[PBE+D3(BJ)] InGaSSe in #8: me* = 0.23 m_e
[PBEsol] In2GaAlS6 in P-6m2: me* = 0.09 m_e
[BLYP+U] Sr2HfTiO6 in #38 (remark: doubtful): me* = 1.82 m_e
[SCAN] CaCN2 in R-3m, +1.2% uniaxial strain along [11-20]: me* = 0.59 m_e
[r2SCAN] B-tantalum(V) oxide in #15, P = 4 GPa: me* = 1.64 m_e
[PBEsol] Cd2Zn2S3Se in #8: me* = 0.12 m_e
[AM05] PbZnS2 in #166, -4.5% biaxial strain in (0001), no Poisson relaxation: me* = 0.16 m_e
[PBE+D3(BJ)] InGaS2 in #187, -1.5% uniaxial strain parallel to [1-100]: me* = 0.17 m_e
[LDA (VWN)] WMoO4 in #187: me* = 0.64 m_e
[PBEsol] Zn2Sn3O8 in #12, P = 4.5 GPa: me* = 0.23 m_e
[PBEsol] Pb2YTaF12 in #21 (remark: doubtful): me* = 4.02 m_e
[r2SCAN] MnZnS2 in P-3m1 (remark: not the ground state): me* = 0.71 m_e
[RPBE] scheelite-type yttrium vanadate (remark: doubtful): me* = 3.13 m_e
[PBE+D3(BJ)] Cd5ZnS6 in #146, -3% biaxial strain in (0001), no Poisson relaxation: me* = 0.14 m_e
[rev-vdW-DF2] NaCa2LaTi4O12 in #111, biaxially strained by +1.6% in the (100) plane: me* = 0.70 m_e
[PBE] Na6Cl5I in Cmmm, +1.5% biaxial strain in the (001) plane: me* = 0.37 m_e
[PBEsol] elemental silicon in #12, +3.6% [100] uniaxial strain, lateral dimensions fixed (remark: doubtful: the gap is so narrow that the bands may be inverted): me* = 0.30 m_e; vs observed: unstrained Si (phase not stated): electron mass = 0.19 m_e (smallest effective mass)
[RPBE] SnGe3O8 in #12, +0.5% uniaxial strain parallel to [001]: me* = 0.24 m_e
[PBE] erniggliite (Tl2As2SnS6): me* = 0.51 m_e
[r2SCAN+D3(BJ)] arsenous iodide in #148: me* = 0.69 m_e
[PBE] MgZnO2 in #115, biaxially strained by -2.4% in the (110) plane: me* = 0.27 m_e
[PBE] ZrHf3O8 in #65, [001], [100] shear strain component = +1.8%: me* = 0.87 m_e
[vdW-DF2] rhombohedral BiAlO3 in #161, -1.2% uniaxial strain parallel to [0001]: me* = 0.43 m_e
[PBE] 10H-zinc(II) sulfide, P = 1.5 GPa: me* = 0.17 m_e; vs observed: ZnS (phase not stated) at ambient pressure: electron mass = 0.28 m_e (300 K)